Calculated properties

Zr36SiO36 (space group Cm) / PBEsol / shear modulus: 112 GPa / Young's modulus: 284 GPa
Ni3Sn-type LaAl3 (space group P63/mmc, hexagonal) / r²SCAN / shear modulus: 43 GPa / Young's modulus: 105 GPa